Simulation summary

- freestanding (101)-oriented HfO2 thin film 8 cation layers thick, cut from the ferroelectric orthorhombic Pca2_1 phase, polar axis c, with 2 H2O taken up on each face and 1 × (H⁺ taken off on the positive face and H⁺ added on the negative face) per 36 Å² cell: r2SCAN+rVV10 (remark: not checked against measurements) surface stress σ_s parallel to the 5.01 Å side of the cell (+ tensile, − compressive) -0.53 N/m, τ_⊥ (surface stress normal to the 5.01 Å cell edge, tension positive) 2.17 N/m, magnitude of the shear component of the surface stress along the 5.01 Å axis 0.39 N/m